| Formula | Space group | Case | Method | Remark | Highest Γ-point phonon frequency [cm⁻¹] |
|---|---|---|---|---|---|
| tetragonal Ni2AuCd | P4/mmm | [100] axis strained uniaxially by -1% | PET-MAD-S 1.6 (machine-learned potential) | without LO-TO splitting | 226 |
| tetragonal Au3GaBi2 | I4/mmm | - | SevenNet-0 (machine-learned potential) | without LO-TO splitting | 210 |